When KLu2NbO6 (P21/c) is calculated with WC, the calculated smallest direct gap is 3.309 eV. We ran HSE06 on Be4Mg2SeTe5 (Cm) and found that its calculated smallest direct gap is 2.992 eV. We ran rVV10 on C2H6N4Se2 (P21/c) and found that its calculated smallest direct gap is 1.147 eV. When C6H3F3 (C2/c) is calculated with LDA, the calculated smallest direct gap is 4.404 eV. We ran HSE06+D3 on SbOBr (P4/nmm) ((001) in-plane biaxial strain of +3%) and found that its calculated smallest direct gap is 2.647 eV, its hole mass (harmonic mean over directions) is 0.756 m_e, its energy relative to the unstrained cell is 18.12 meV/atom and its mean in-plane stress, positive in tension is 4.663 GPa. We ran evGW0@r²SCAN on Hf3ZrO8 (Amm2) and found that its calculated smallest direct gap is 6.524 eV. When Ba2CaSb2 (P-3m1) (on the lattice of Ba2SrSb2) is calculated with HSE12, the calculated smallest direct gap is 0.995 eV. We ran B3LYP on ScBiS3 (R3c) ((0001) in-plane biaxial strain of -2%) and found that its calculated smallest direct gap is 2.727 eV.